Computed values

When V2Cr3Ge (P6_3/mmc) is calculated with r²SCAN, the absorption of a small sphere in water (400 to 700 nm) is 8.7 μm²/μm³ and the absorption of a small sphere in water (700 to 1350 nm) is 2.9 μm²/μm³.